First-principles data

| Compound | Space group | System | Theory | Distance between Bi and its nearest neighbor Sb in the +1 charge state [Å] | Bi displacement from the ideal lattice site, charge state +1 [Å] |
|---|---|---|---|---|---|
| tetragonal ordered Ga0.5Al0.5Sb | P-4m2 | bismuth replacing aluminum, chemically ordered alloy | DD-RSH-CAM | 2.93 | 0.02 |